Computed values

- CsAlBiH (P3m1, #156): GGA-PBEsol average electron effective mass 0.06 mₑ
- CsLaS$_{2}$ (R-3m, #166): PBEsol+SOC average electron effective mass 0.55 mₑ
- Ca2LaScCu2Se6 (P-1), 2 + 2 superlattice: r²SCAN (remark: doubtful) average electron effective mass 0.62 mₑ
- B$_{4}$SbAsP$_{2}$ (Pm, #6), (1,1) superlattice: PBEsol+D3(BJ) (remark: doubtful: the gap is so narrow that the bands may be inverted) average electron effective mass 0.29 mₑ
- Si$_{2}$Ge$_{2}$N$_{4}$SO (Cm, #8), (2,2) superlattice: GGA-PBEsol average electron effective mass 0.39 mₑ
- AcHClI (R3m): LMBJ average electron effective mass 0.77 mₑ
- Ga$_{2}$PAs (Cm, #8): GGA-PBEsol average electron effective mass 0.16 mₑ
- CsAg$_{2}$IBrCl (Pmmn, #59), (2,2) superlattice: r²SCAN average electron effective mass 0.38 mₑ
- CdZn$_{5}$Se$_{3}$S$_{3}$ (R3, #146), (1,1) superlattice: r²SCAN average electron effective mass 0.16 mₑ
- chalcopyrite CuGaTe$_{2}$: HSE average electron effective mass 0.10 mₑ
- CsAuSeS (Pmc2$_{1}$, #26), (2,2) superlattice: GGA-PBEsol average electron effective mass 0.56 mₑ
- Bi$_{2}$TaVO$_{8}$ (I-4m2, #119), (1,1) superlattice: vdW-DF3-opt1 (remark: doubtful) average electron effective mass 2.08 mₑ